compound	space group	system	theory	remark	result
bare Ru(0001)	-	tetrakis(ethylmethylamido)hafnium adsorbed on a full inhibitor layer of aniline (bound by aniline → C6H6N* + ½ H2; 1.9 per nm²), less one molecule per cell,, 1.57 nm² cell, gas at 10 Pa	transition-state theory on optB88-vdW//r2SCAN+rVV10	not checked against measurements; with estimated vibrations	log10 of the equilibrium fractional coverage by the intact molecule, ignoring reactions (250 °C) 0.0
reaction [Zn(H2O)6]²⁺ + C2H6O2 ⇌ [Zn(C2H6O2)(H2O)4]²⁺ + 2 H2O in aqueous solution	-	ligand, in any protonation state: ethylene glycol	r2SCAN-D4/SMD//B3LYP-D4 with no outer waters	the same calculation in ωB97M-V/SMD missed its lab check; the method's mean absolute error on like measurements is 8.8 log units	log10 of the binding constant at 25 °C 0.1
a-HfO2 (6.7 OH/nm²)	-	tetrakis(tert-butoxo)hafnium adsorbed on a full inhibitor layer of butylphosphonic acid (bound by BuPO3H2 + OH* → PC4H10O3* + H2O; 3.3 per nm²), less one molecule per cell,, 1.19 nm² cell	transition-state theory on optB88-vdW//r2SCAN+rVV10	not checked against measurements; crowded by its periodic images; one patch of a glass that a learned potential made; with estimated vibrations	Arrhenius activation energy of molecular desorption (250 °C) 1.58 eV; log10 of the rate constant of molecular desorption in s⁻¹ (150 °C) 2.0; log10 of the rate constant of molecular desorption in s⁻¹ (250 °C) 5.6; log10 of the rate constant of molecular desorption in s⁻¹ (350 °C) 8.0
Hf(NEtMe)4 adsorbed on bare β-Mo2N(001)	-	coverage 0.69 per nm², intact	rev-vdW-DF2	the same calculation in r2SCAN+rVV10 missed its lab check; the surface is metastable, as it has a lower form	adsorption energy (negative if bound) -3.33 eV
amorphous In-Ga oxide (In:Ga = 2:1)	-	Ga atom (neighbours O at 1.84, 1.88 and 1.89 Å; nearest metal Ga at 3.13 Å; 1.81 Å from the defect) with the most spin in its sphere at an O vacancy (charge +1; the missing O was bonded to 2 In and 2 Ga; nearest metals Ga at 1.8 Å, In at 2.5 Å, Ga at 2.6 Å, In at 2.8 Å and Ga at 3.4 Å)	r²SCAN	a learned potential made the glass; it may ionize in a larger cell; this form is never the stable one in HSE06	net s spin on the atom (in its PAW sphere) 0.131 electrons; net p spin on the atom (in its PAW sphere) 0.111 electrons; net d spin on the atom (in its PAW sphere) 0.005 electrons
the reaction Al(C2H5)3* + RhF6* → Al(C2H5)3F* + RhF5* on Al/Rh-terminated RhAl(110)	-	-	rev-vdW-DF2	the saddle is mainly another motion than the bond's breaking; further bonds break past the saddle	Rh-F distance in the transition state (breaking bond) 2.31 Å; Al-F distance in the transition state (forming bond) 3.43 Å; magnitude of the transition state's imaginary frequency (rigid slab) 39 cm-1; net Bader charge on the adsorbate in the transition state -1.85 e
O-site N dopant in amorphous InGaZnO (In/Ga/Zn = 1/3/2)	-	at an O site originally bonded to Ga at 1.79 Å, Zn at 1.94 Å, Zn at 2.10 Å, In at 2.41 Å	HISS	a learned potential made the glass; not checked against measurements, and a related check on crystals missed; a single hole may be bound too weakly; one site in one model; includes a lasting rearrangement of the glass	transition level below conduction band (+1/0) 1.30 eV; transition level above valence band (+1/0) 2.47 eV
amorphous Al2O3 slab with a surface OH density of 7.2 nm⁻² bearing the O-Ru(CO)3(tmm·H)* species from addition of Ru(tmm)(CO)3 to O-H*	-	reaction Ru(CO)3(tmm·H)* + H2 → Ru(CO)2(tmm·H)(H2)* + CO, 1.11 nm² cell, gas at 10 Pa	transition-state theory on ωB97M-V//r2SCAN+rVV10	not checked against measurements; one patch of a glass that a learned potential made; the precursor's own reaction is doubtful; the slab has a lower form; with estimated vibrations	Arrhenius activation energy of desorption of the gaseous product (250 °C) 0.24 eV; log10 of the rate constant of desorption of the gaseous product in s⁻¹ (250 °C) 11.1
Cr(CO)6 on unpassivated NiAl(110)	-	coverage 1.08 per nm², intact	r2SCAN+rVV10	this method missed its lab check; at best metastable, as a reacted form is lower in r2SCAN+rVV10	adsorption energy (negative if bound) -0.53 eV
an O vacancy holding one H in amorphous InGaZnO4	-	-	HISS	a learned potential made the glass; not checked against measurements	standard deviation over sites of the reaction energy per H of filling the vacancy from H2 gas (charge 0 when empty and +1 when filled, Fermi level at the conduction band minimum) 0.42 eV; standard deviation over sites of the reaction energy per H of filling the vacancy from H2 gas (charge +2 when empty and +1 when filled, Fermi level at the conduction band minimum) 0.47 eV
substrate-free Hf0.5Zr0.5O2 film with a thickness of 6 cation layers, cut parallel to the (001) plane of the polar Pca21 crystal	-	polar axis c, Hf and Zr in alternate planes, with 1 × (O replaced by 2 Cl) on each face per 26 Å² cell, faces named by its polarization as cut	r2SCAN on r2SCAN+rVV10 geometries	not checked against measurements; the film left that phase as it relaxed, and what it became depends on the search	excess energy per surface area (mean of both faces, relative to the crystal and free HCl and H2O at 0 K) 1.108 J/m²; energy relative to the bulk monoclinic (P21/c) phase and free HCl and H2O at 0 K 360.2 meV per cation; vacuum level at the polarization's positive face minus that at its negative face -0.07 eV
isolated neutral Hf–Hf diatomic system	-	lowest electronic state found, spin-unrestricted	scalar-relativistic PBE0	unlike r2SCAN's	net number of unpaired spins (0.45 Å apart) 2; net number of unpaired spins (1.4 Å apart) 2; net number of unpaired spins (1.5 Å apart) 2; net number of unpaired spins (1.6 Å apart) 2
cubic Ni2Zn3Si	No. 227	r2SCAN structure	LAK + Boltzmann transport with a constant mean free path	the same calculation in r2SCAN missed its lab check	ordinary weak-field Hall coefficient at 295 K (negative if electron-like) 2.20 ×10⁻¹⁰ m³/C
initially clean InP(110) after adsorption of 8.2 H atoms per nm²	-	removal of one surface atom as PH3(g), 1.47 nm² cell	HSE06//r2SCAN+rVV10	not checked against measurements; an upper bound	removal energy (at the easiest site found, with any ligands taken from the surface) 1.34 eV
HI surface species on a NiSi2(111) slab with silicon termination	-	-	detailed balance with unit sticking on rev-vdW-DF2	this method missed its lab check on binding energies; some starts fell apart, so it may be short-lived	log10 of the desorption rate constant in s⁻¹ (200 °C) 12.0; log10 of the desorption rate constant in s⁻¹ (300 °C) 12.4; log10 of the desorption rate constant in s⁻¹ (400 °C) 12.6
Ru(CO)2(PH3) → Ru(CO)2 + PH3 (gas phase)	-	-	CCSD(T)//ωB97X-D3(BJ)	not checked against measurements	bond dissociation energy at 0 K 1.43 eV
free pair of neutral magnesium and rubidium atoms	-	lowest electronic state found	scalar-relativistic r2SCAN	-	highest occupied orbital energy (0.2 Å apart) -4.40 eV; highest occupied orbital energy (0.25 Å apart) -4.48 eV; highest occupied orbital energy (0.3 Å apart) -4.10 eV; highest occupied orbital energy (0.35 Å apart) -3.46 eV; highest occupied orbital energy (0.4 Å apart) -3.16 eV; highest occupied orbital energy (0.45 Å apart) -2.91 eV
an SnS-type monolayer of GeSe	-	relaxed from a polar start	DFT-LDA	not checked against measurements	lattice constant along the armchair axis 4.026 Å; lattice constant along the zigzag axis 3.913 Å; thickness between its outer atomic planes 2.63 Å; polar displacement of the metals along the armchair axis 0.233 Å; in-plane 2D polarization 284 pC/m; effective charge of a metal atom over its polar displacement 6.0 e
the gas-phase reaction MoF(OH)4 → MoF(OH)3 + OH	-	-	a collision-limit estimate on ωB97M(2)//PBE0-D3(BJ)	not checked against measurements	log10 of an upper bound on the high-pressure rate constant in s⁻¹ (200 °C) -20.2; log10 of an upper bound on the high-pressure rate constant in s⁻¹ (300 °C) -13.6; log10 of an upper bound on the high-pressure rate constant in s⁻¹ (400 °C) -8.9
amorphous ternary oxide containing gallium and zinc in a mole ratio of 5 to 1	-	Ga atom (bonded to 5 O at 1.89 to 2.09 Å), defect-free, quenched sample 2	r2SCAN with semicore states	such values missed their lab check; a learned potential made the glass	quadrupole coupling C_Q of ⁷¹Ga -20.6 MHz
formation of [Ga(H2PO2)(H2O)5]²⁺ from [Ga(H2O)6]³⁺ and H2PO2⁻ in aqueous solution with release of H2O	-	ligand, in any protonation state: hypophosphite	ωB97M-V/SMD//B3LYP-D4 with 12 explicit outer waters	this method missed its lab check; the method's mean absolute error on like measurements is 1.8 log units	log10 of the binding constant at 25 °C 3.7; standard Gibbs energy of reaction at 25 °C -21.1 kJ/mol
amorphous Si44O66 (SiOₓ, x = 1.5)	-	reaction Si-O + H2O → Si-OH + H-O of one molecule with one Si-O bond, at one 1.64 Å bond picked as typical, with the attacked Si bonded to 4 O, and the leaving O to 2 Si at an angle of 124° to the bond	r2SCAN+rVV10	this method missed its lab check on reaction energies; the glass is a bond-switching model	reaction energy (from the free gas and the empty glass, negative if favourable) 0.62 eV
diamond cubic elemental silicon	-	pair made of a tin substitutional and the carbon interstitial (Sn_Si–C_i), charge -1, spin 1/2, about Cs symmetry, nucleus: Si with 4 Si at 2.33 to 2.36 Å, 3.72 Å from the atom with the most spin, mean of 2 alike	DD-PBE0 on HSE06 geometries	probably depends on the cell's size	net spin on the atom (in its Voronoi cell) 0.027 electrons
a-SiO2 (4.1 OH/nm²)	-	C atom (in a molecule with no bond to the surface; bonded to 3 H and C; C-C 1.52 Å) of intact adsorbed (2,4-dimethylpentadienyl)(ethylcyclopentadienyl)ruthenium, coverage 0.69 per nm²	r2SCAN ΔSCF on r2SCAN+rVV10 geometries	its lab check passed, but had no case like this; one small patch, and a learned potential made the glass; the surface is metastable, as it has a lower form	core-level C 1s binding energy (from the vacuum level of the adsorbate-free surface, calibrated to one measured line) 289.83 eV
gaseous Zn(iBu)	-	name: isobutylzinc	ωB97M-V without VV10//ωB97X-D3(BJ)	-	dipole moment 0.70 D
V_O + N near the interface of a-SiO2 on a-InGaZnO4 (model 2)	-	1.2 Å into the amorphous InGaZnO4 from interface 1	HISS	one site in one model; an unsure charge correction; the same calculation in HSE06 missed its lab check	transition level above valence band of amorphous InGaZnO4 (+3/+1) 1.54 eV
benzotriazole adsorbed on bare CoSi2(111), ending in a Si-Co-Si trilayer	-	coverage 0.91 per nm², intact	r2SCAN+rVV10	-	shortest bond from adsorbate N to surface Co 1.87 Å; shortest bond from adsorbate N to surface Si 1.86 Å; largest change in N-N bond length on adsorption 0.041 Å; largest change in C-N bond length on adsorption 0.010 Å
gas-phase reaction GaH2(OiPr) → GaH2(OH) + propene	-	-	PBE0-D3(BJ)	not checked against measurements	reaction enthalpy at 298 K 67.0 kJ/mol; reaction entropy at 298 K and 1 bar 169 J/(mol K)
cubic RuAl (ruthenium monoaluminide)	No. 221	substrate-free layer, 0.63 nm thick, parallel to the (110) plane, 3 atomic layers, with 7.9 N atoms/nm² adsorbed in an ordered layer on the top face, 300 K, current along [1-10]	RPBE on rescaled r2SCAN geometries	not checked against measurements	ballistic conductance per width (Fermi level shifted by -0.2 eV) 4.24 G₀/nm; ballistic conductance per width (Fermi level shifted by -0.1 eV) 4.02 G₀/nm; ballistic conductance per width (Fermi level shifted by +0.1 eV) 3.09 G₀/nm; ballistic conductance per width (Fermi level shifted by +0.2 eV) 3.57 G₀/nm
iPrOH adsorbed on AlN(0001), with NH2 on three in four of the top Al atoms and NH3 on the rest	-	coverage 1.00 per nm², intact	r2SCAN+rVV10	not checked against measurements; the slab has an unscreened polarization field	adsorption energy (negative if bound) -0.52 eV
cleavage of the Si–N bond of the silicon nitride cluster model Si(NHSiH3)2F-NHSiH3 by H2SO4 in aqueous solution	-	3 further explicit waters, etchant at 1 mol/L, its parts already together, a second alternative to the lowest path found, associative path	r2SCAN-D4/SMD//B3LYP-D4	this method missed its lab check; rough, as a constrained structure stands in for a saddle; ωB97M-V's Si-N barriers are far below those from measured etch rates	Gibbs energy barrier at 25 °C (largest rise from the reactants or any minimum reached first) 38.1 kJ/mol
amorphous InGaZnO_x (In/Ga/Zn molar ratio 3/1/1)	-	Ga atom (bonded to 5 O at 1.87 to 2.16 Å), defect-free, quenched sample 4	r²SCAN	such values missed their lab check; a learned potential made the glass	quadrupole coupling C_Q of ⁷¹Ga -13.8 MHz; field-gradient asymmetry η 0.86